DFT results

Compound & Space group & Case & Method & Result \\
\hline
tetragonal strontium hafnium oxide & - & +3% biaxial strain in the (001) plane, other dimensions held & DFT-PBEsol & E$_{strained}$ − E$_{unstrained}$ 25.15 meV per atom; average in-plane stress (tensile positive) 9.339 GPa \\
ordered Mg$_{0.75}$Zn$_{0.25}$O & No. 221 & -4.5% uniaxial strain along [111], other dimensions held & WC & E$_{strained}$ − E$_{unstrained}$ 21.18 meV per atom; axial stress under uniaxial loading (tensile positive) -15.84 GPa \\
ordered Ge$_{0.7}$Si$_{0.3}$ & No. 160 & +1.6% biaxial strain in the (11-20) plane & Tersoff (force field) & E$_{strained}$ − E$_{unstrained}$ 6.215 meV per atom; average in-plane stress (tensile positive) 2.780 GPa \\
Ta3NbCo4Ge4 & P-43m & -0.5% uniaxial strain along [110] & DFT (r2SCAN) & E$_{strained}$ − E$_{unstrained}$ 0.342 meV per atom; axial stress under uniaxial loading (tensile positive) -1.446 GPa \\
YBS3 & C2/m & +0.75% biaxial strain in the (001) plane & r2SCAN+D3(BJ)-ATM & E$_{strained}$ − E$_{unstrained}$ 0.891 meV per atom; average in-plane stress (tensile positive) 1.059 GPa \\
spinel cadmium indium oxide & - & -0.5% uniaxial strain along [001] & DFT (r2SCAN) & E$_{strained}$ − E$_{unstrained}$ 0.092 meV per atom; axial stress under uniaxial loading (tensile positive) -0.423 GPa \\
GaAl$_3$BAs$_5$ & No. 160 & -2.25% biaxial strain in the (0001) plane, other dimensions held & PET-OMat-S (machine-learned potential) & E$_{strained}$ − E$_{unstrained}$ 12.30 meV per atom; average in-plane stress (tensile positive) -4.232 GPa \\
AlInSi$_2$S$_6$ & No. 8 & -1.2% uniaxial strain along [100] & r2SCAN+D3(BJ) & E$_{strained}$ − E$_{unstrained}$ 0.462 meV per atom; axial stress under uniaxial loading (tensile positive) -0.603 GPa \\
Ruddlesden-Popper dibarium stannate & - & +0.5% uniaxial strain along [001] & DFT-PBEsol & E$_{strained}$ − E$_{unstrained}$ 0.182 meV per atom; axial stress under uniaxial loading (tensile positive) 0.801 GPa \\
Mg$_2$Sn$_2$P$_3$As & No. 5 & +2.25% biaxial strain in the (001) plane & PET-MAD-S 1.6 (machine-learned potential) & E$_{strained}$ − E$_{unstrained}$ 6.768 meV per atom; average in-plane stress (tensile positive) 1.869 GPa \\
IrN$_2$ (iridium dinitride) & No. 14 & +1.5% uniaxial strain along [100] & DFT-PBEsol & E$_{strained}$ − E$_{unstrained}$ 4.512 meV per atom; axial stress under uniaxial loading (tensile positive) 10.53 GPa \\
CoPt$_2$Ni & No. 10 & +2.4% biaxial strain in the (001) plane, other dimensions held & SevenNet-l3i5 (machine-learned potential) & E$_{strained}$ − E$_{unstrained}$ 24.73 meV per atom; average in-plane stress (tensile positive) 11.31 GPa \\
FePt$_2$Ni & No. 123 & -2.25% uniaxial strain along [001], other dimensions held & EAM (force field) & E$_{strained}$ − E$_{unstrained}$ 4.511 meV per atom; axial stress under uniaxial loading (tensile positive) -5.059 GPa \\
LiY2AuO2Te2 & P-4m2 & +0.8% uniaxial strain along [100] & SCAN & E$_{strained}$ − E$_{unstrained}$ 0.453 meV per atom; axial stress under uniaxial loading (tensile positive) 1.028 GPa \\
BaLa$_2$SnO$_6$ & No. 146 & +3% uniaxial strain along [0001] & DFT (r2SCAN) & E$_{strained}$ − E$_{unstrained}$ 3.191 meV per atom; axial stress under uniaxial loading (tensile positive) 2.051 GPa \\
LiH (lithium hydride) & No. 160 & -4.5% biaxial strain in the (0001) plane & DFT (LDA) & E$_{strained}$ − E$_{unstrained}$ 15.21 meV per atom; average in-plane stress (tensile positive) -6.549 GPa \\
ordered Mg$_{0.75}$Cd$_{0.25}$O & No. 47 & +1.5% uniaxial strain along [100] & r2SCAN+D3(BJ) & E$_{strained}$ − E$_{unstrained}$ 1.884 meV per atom; axial stress under uniaxial loading (tensile positive) 3.875 GPa \\
GaAl$_3$N$_2$P$_2$ & No. 156 & +1.5% biaxial strain in the (0001) plane & WC & E$_{strained}$ − E$_{unstrained}$ 4.316 meV per atom; average in-plane stress (tensile positive) 3.045 GPa \\
ordered Hg$_{0.25}$Cd$_{0.75}$O & No. 47 & -1.5% uniaxial strain along [010] & r2SCAN+D3(BJ)+SOC & E$_{strained}$ − E$_{unstrained}$ 1.174 meV per atom; axial stress under uniaxial loading (tensile positive) -1.941 GPa \\
YNiB$_2$ & No. 38 & +2.25% uniaxial strain along [100] & CHGNet 0.3.0 (machine-learned potential) & E$_{strained}$ − E$_{unstrained}$ 2.701 meV per atom; axial stress under uniaxial loading (tensile positive) 2.800 GPa \\
Ta$_2$O$_5$ (tantalum(V) oxide) & No. 65 & +1.2% shear strain between [100] and [010] & DFT-PBEsol & E$_{strained}$ − E$_{unstrained}$ 0.093 meV per atom; τ 0.163 GPa \\
RbAlPH & No. 186 & +3% biaxial strain in the (0001) plane & PET-OMAD-S (machine-learned potential) & E$_{strained}$ − E$_{unstrained}$ 11.46 meV per atom; average in-plane stress (tensile positive) 2.787 GPa \\
fcc gold & - & +3% uniaxial strain along [001] & EAM (force field) & E$_{strained}$ − E$_{unstrained}$ 3.131 meV per atom; axial stress under uniaxial loading (tensile positive) 2.353 GPa \\
Ag$_2$CdSiSSe$_3$ & No. 8 & -1% biaxial strain in the (001) plane & DFT-PBEsol & E$_{strained}$ − E$_{unstrained}$ 0.790 meV per atom; average in-plane stress (tensile positive) -0.532 GPa \\